wurtzite ZnO in P63mc, C on Zn's site, charge +2, C relaxed off the site, no free-carrier scattering, 1e20 defects/cm³
functional: HSE06 (partly with r2SCAN force constants) + T-matrix and Boltzmann transport
remark: the same calculation in r2SCAN missed its lab check on dopants that give free carriers; the defect's scattering is probably a little low; rough, as an atom is too loosely held to be harmonic
mean phonon-defect scattering rate τ⁻¹ at 1.5 THz from the force-constant perturbation VK alone: 160 ns⁻¹
mean phonon-defect scattering rate τ⁻¹ at 2 THz from the force-constant perturbation VK alone: 130 ns⁻¹
mean phonon-defect scattering rate τ⁻¹ at 3 THz from the force-constant perturbation VK alone: 110 ns⁻¹
mean phonon-defect scattering rate τ⁻¹ at 4 THz from the force-constant perturbation VK alone: 120 ns⁻¹

α-quartz silica in P3221, Si-site Mg complexed with Si-site Sn, net spin 1 μB at charge +1 and 0 μB at charge 0
functional: DFT-HSE06
remark: it has rearranged away from the named sites; the same atoms are lower as another defect; such values missed their lab check
relaxation energy in charge state +1, from the equilibrium geometry of charge state 0: 1.61 eV
S (q = +1, from the q = 0 geometry): 49
effective phonon frequency ħΩ for charge state +1 in the +1/0 configuration coordinate diagram: 28 meV
relaxation energy in charge state 0, from the equilibrium geometry of charge state +1: 1.93 eV
S (q = 0, from the q = +1 geometry): 48
effective phonon frequency ħΩ for charge state 0 in the +1/0 configuration coordinate diagram: 35 meV